HSE06 run on wurtzite AlN (P63mc), K on Al's site, net spin 1 μB at charge +1 and 0 μB at charge 0 (remark: the spin is unsure; may be a broken-symmetry spin state) finished: (+/0) CTL above the VBM = 1.16 eV, donor ionization energy (+/0) = 4.44 eV
r2SCAN run on WSi2 (I4/mmm), free-standing 1.14 nm thick (110) film, 5 atomic layers, with 5.6 H atoms/nm² adsorbed in an ordered layer on the top face, 300 K, current along [1-1-1] (remark: not checked against measurements) finished: Sharvin conductance per width GSh/W at a Fermi-level offset of -0.2 eV = 8.52 G₀/nm, Sharvin conductance per width GSh/W at a Fermi-level offset of -0.1 eV = 7.25 G₀/nm, Sharvin conductance per width GSh/W at a Fermi-level offset of +0.1 eV = 5.68 G₀/nm, Sharvin conductance per width GSh/W at a Fermi-level offset of +0.2 eV = 5.32 G₀/nm
r2SCAN run on magnesium oxide (Fm-3m, cubic), interstitial iron, most stable configuration on the diffusion path (remark: a rival form or path lies close; the supercell may bias an open shell's anisotropy; not checked against measurements) finished: lowest principal value of the elastic dipole tensor for q = +2, EF = E_VBM (positive = expansive) = 14.3 eV, middle eigenvalue of the elastic dipole tensor, charge state +2, EF at the valence band maximum (positive for lattice expansion) = 30.8 eV, largest principal elastic dipole component, q = +2, Fermi level referenced to and set at the VBM (positive sign for lattice dilation) = 34.2 eV
binary-encounter-Bethe (BEB) theory on G0W0 levels//ωB97X-D3(BJ) run on gaseous Ga(Me-amd), name: (N,N'-dimethylacetamidinato)gallium (remark: not checked against measurements) finished: electron ionization (EI) cross-section peak energy = 73 eV